Computed values

Q: What does r²SCAN+rVV10//rev-vdW-DF2 give for the reaction Al(C2H5)(Cp)* → Al(Cp)* + C2H5* on Al-terminated Ni2Al3(10-11) (remark: this method puts whole depositions too far uphill; an adsorbate's ring lies on the surface, and has nearly left its metal)?
A: The ΔrE for separately adsorbed species is -0.08 eV.

Task: estimate the r²SCAN+rVV10//rev-vdW-DF2 result for the reaction Cu(cyclo[CCHCHCHCH])(P(CH3)3)* → Cu(P(CH3)3)* + cyclo[CCHCHCHCH]* on Al/Cu-terminated η2-CuAl(001) (axes b < c < a) (remark: this method puts whole depositions too far uphill).
Answer: ΔrE for separately adsorbed species -0.11 eV

Task: estimate the r²SCAN+rVV10//rev-vdW-DF2 result for the H-transfer step from adsorbed CH2CH to the Rh(100) surface, CH2CH* → CH2C* + H* (remark: not checked against measurements).
Answer: ΔrE for separately adsorbed species -0.42 eV

Task: estimate the RPBE//rev-vdW-DF2 result for BH3(ads) → BH2(ads) + H(ads) on Me-amd-precovered (3.1 nm⁻²) Ru(0001) (1.59 nm² cell, Me-amd: N,N'-dimethylacetamidinate) (remark: not checked against measurements).
Answer: ΔrE for separately adsorbed species 0.01 eV

Q: What does optB88-vdW//rev-vdW-DF2 give for the reaction CH3CH2I* → CH2CH2I* + H* on Mo(110) precovered with 8.9 Cl per nm² (1.12 nm² cell) (remark: not checked against measurements; the layer rearranges into a higher form than its reference, and a lower one may exist)?
A: The ΔrE for separately adsorbed species is 1.39 eV.

Task: estimate the r²SCAN+rVV10 result for the reaction Si-N + HBr → Si-Br + H-N of one molecule with one Si-N bond in amorphous Hf2Si2O5N2 (at one 1.69 Å bond picked for a low transition state, with the attacked Si bonded to 3 O and 1 N, and the leaving N to 1 Si and 3 Hf at angles of 95°, 97° and 138° to the bond) (remark: this method missed its lab check on reaction energies; a learned potential made the glass; the search is unsure in glasses with a metal; the molecule splits at another bond first; the attacked bond doesn't fully break).
Answer: reaction energy relative to the gas-phase molecule and the pristine glass (negative = exothermic) 0.05 eV

Q: What does rev-vdW-DF2 give for CHC(O)CC(O)O* + O* → CC(O)CC(O)O* + OH* on Ir(100) (remark: not checked against measurements)?
A: The ΔrE for separately adsorbed species is 0.22 eV.

Q: What does rev-vdW-DF2 give for the surface dissociation step Al(CH3)3F* + * → Al(CH3)3* + F* on Al/Ru-terminated RuAl(110) (remark: this method puts whole depositions too far uphill; a bond is so stretched that an adsorbate may be little more than its pieces)?
A: The ΔrE for separately adsorbed species is -0.14 eV.

Task: estimate the optB88-vdW//rev-vdW-DF2 result for the reaction CH3NH2* → CH2NH2* + H* on Al-terminated D023-ZrAl3(110) (remark: not checked against measurements).
Answer: ΔrE for separately adsorbed species -0.13 eV

Q: What does r²SCAN+rVV10//rev-vdW-DF2 give for the reaction Me-amd* → CH3CNCH3* + CH3N* on Al/Cu-terminated θ-CuAl2(101) (Me-amd: N,N'-dimethylacetamidinate) (remark: not checked against measurements)?
A: The ΔrE for separately adsorbed species is -0.19 eV.

Q: What does HSE06-D3(BJ)//r²SCAN+rVV10 with a ωB97M-V cluster correction give for the etch step (*Ge)Ge(OH)3 + HF(g) → *GeH + GeF(OH)3(g) (HF breaking the last Ge-Ge back bond; once the site has reacted with 2 H2O) on (2×1)-reconstructed Ge(100) surface with each dimer atom capped by a single H (simulation box with 1.28 nm² in-plane area) (remark: not checked against measurements; may include the relief of strain in an etched pit)?
A: The energy of reaction for infinitely separated reactants and products is -0.01 eV, the reaction energy from separated reactants to adsorbed products is -0.47 eV and the desorption energy E_des of the volatile product is 0.47 eV.

Q: What does optB88-vdW//rev-vdW-DF2 give for the reaction AlH(CH3)2Cl* → AlH(CH3)2* + Cl* on Al-terminated NiAl(100) (remark: this method puts whole depositions too far uphill; a bond is so stretched that an adsorbate may be little more than its pieces)?
A: The ΔrE for separately adsorbed species is -0.12 eV.